monoclinic rubidium potassium uranium sulfide (Rb3K2US6) (C2/m) by r2SCAN+rVV10 -> nearest neighbours (U–S) 2.56 Å, nearest neighbours (K–S) 3.16 Å, nearest neighbours (Rb–S) 3.22 Å
tetragonal intermetallic LaAg2GaSn (P4/nmm) by r2SCAN -> states at Fermi level with spin-orbit coupling 0.37 per eV per atom
monoclinic strontium lanthanum platinum oxide (SrLa2PtO6) (P2_1/c) by r2SCAN -> elastic constant (C11) 201 GPa, elastic constant (C12) 144 GPa, elastic constant (C13) 93.7 GPa, elastic constant (C22) 212 GPa, elastic constant (C23) 91.3 GPa, elastic constant (C33) 192 GPa
triclinic CsCrP2O2Se5 (P1) by r2SCAN+rVV10 -> energy of formation -0.92 eV per atom